Compound, Symmetry, Functional, Result, expt.
AlAuLi2Sb2, "I-42d, tetragonal", HSE, calculated minimum vertical gap between the valence and conduction bands 0.86 eV; crystal density 6.20 g/cm3, -
YTa2NbO6, Cmcm, HSE, calculated minimum vertical gap between the valence and conduction bands 2.05 eV; bandgap calculated with spin–orbit coupling (SOC) 2.00 eV, -
LiSbO2, "P2_1/c, monoclinic", HSE, calculated minimum vertical gap between the valence and conduction bands 3.90 eV, -
InAgY2Te4, "R3m, rhombohedral", HSE, calculated minimum vertical gap between the valence and conduction bands 1.55 eV, -
SnTiSi2Se6, "P-31c, trigonal", HSE, calculated minimum vertical gap between the valence and conduction bands 1.26 eV, -
BiTeF, "R-3m, rhombohedral", HSE, calculated minimum vertical gap between the valence and conduction bands 1.60 eV, -
GaAlTeO6, Cmmm, HSE, calculated minimum vertical gap between the valence and conduction bands 3.81 eV; bandgap calculated with spin–orbit coupling (SOC) 3.82 eV; crystal density 5.94 g/cm3; ΔE vs. competing phases 5 meV per atom, -
AlF3, "Fd-3m, cubic", HSE, calculated minimum vertical gap between the valence and conduction bands 10.77 eV, AlF3 (R-3c): band gap = 11.0 eV (approximate value)
Ba7Ca2Si12O15C6N20, "P1, triclinic", PBE0, calculated minimum vertical gap between the valence and conduction bands 5.87 eV; crystal density 3.52 g/cm3, -
NaAlSi6OC4N14, "P1, triclinic", PBE0, calculated minimum vertical gap between the valence and conduction bands 6.20 eV; crystal density 2.18 g/cm3; ΔE vs. competing phases 68 meV per atom, -
ScAgS2, "Fd-3m, cubic", HSE, calculated minimum vertical gap between the valence and conduction bands 2.68 eV; bandgap calculated with spin–orbit coupling (SOC) 2.29 eV, -
Ga4Hg2GeSiP8, "Pm, monoclinic", HSE, calculated minimum vertical gap between the valence and conduction bands 1.93 eV; bandgap calculated with spin–orbit coupling (SOC) 1.90 eV; crystal density 5.08 g/cm3; ΔE vs. competing phases 10 meV per atom, -